Simulation summary

| Compound | Symmetry | Case | Functional | Remark | Result |
|---|---|---|---|---|---|
| MoRu2Al | P4/mmm | (110)-oriented surface, 6.3-Å-thick slab | vdW-DF3-opt1 | doubtful: it includes the strain energy of another functional's geometry | surface energy γ 2.73 J/m^2 |
| RuCo2CuAl4 | I4/mmm | - | PET-OMat-S (machine-learned potential) | - | G_VRH 88.26 GPa; VRH-averaged elastic modulus E 224.7 GPa; elastic constant C11 283.2 GPa; elastic constant C12 82.21 GPa; elastic constant C13 136.9 GPa; elastic constant C33 207.9 GPa |
| Mg4In4Sn | I4/mmm | neutral In-on-Mg antisite, 27-atom cell | HSE12s | - | electronic density of states near the Fermi level (within about 0.4 eV) 0.363 states/eV per atom |
| NbCo2B2 | Cmc21 | (010)-oriented surface, 19.0-Å-thick slab | vdW-DF3-opt1 | - | computed electronic band gap 0.00 eV |
| RbKCuAs | P21/m | Ca_Rb, 1 out of 8 | HSE06 | doubtful: it includes the strain energy of another functional's geometry | substitutional energy 0.78 eV |
| MnCo2Ge | P4/mmm | - | PBEsol | - | bulk modulus 221 GPa |
| CoPt | - | film, in (001) orientation,, film thickness ~7 Å | r2SCAN+SOC | - | E_vac − EF 5.44 eV |
| Sr2CaNbO6 | P21/c | V_O⁰ (site 2 of 3), 40-atom supercell, referenced to the pure elements | PBEsol | - | formation energy E_f -0.65 eV |
| Nb14WRh | Cmmm | W_Nb⁰ (site 4 of 6), 32-atom supercell, referenced to the pure elements | r2SCAN+SOC | doubtful: it includes the strain energy of another functional's geometry | formation energy E_f 0.28 eV |
| Ba2SrSi3O9 | R-3m | - | revTPSS | doubtful: it includes the strain energy of another functional's geometry | mixing energy relative to BaSiO3 and SrSiO3 in the R-3m structure 10.56 meV/atom |
| Y3CBi | P4/mbm | - | PET-OMAD-S (machine-learned potential) | doubtful | G_VRH 55.73 GPa; VRH-averaged elastic modulus E 134.7 GPa; elastic constant C11 170.3 GPa; elastic constant C12 30.25 GPa; elastic constant C13 30.02 GPa; elastic constant C33 170.3 GPa |
| Ni2In3 | P-3m1 | (11-20)-oriented surface, 8.7-Å-thick slab | r2SCAN | - | E_vac − EF 4.42 eV |